Simulation summary

Crystal, Symmetry, Case, Functional, Remark, Interatomic distance of the most elongated Ru-O neighbor pair at 17.5% applied shear strain [Å], Interatomic distance of the most elongated Ru-O neighbor pair at 21% applied shear strain [Å], Interatomic distance of the most elongated Ru-O neighbor pair at 24.5% applied shear strain [Å]
RuO2 (ruthenium dioxide), P42/mnm, "rutile-type, [001] shear of (010) planes, otherwise stress-free", r2SCAN, "run without spin, though a magnetic state lies lower at the highest stress", 2.040, 2.055, 2.073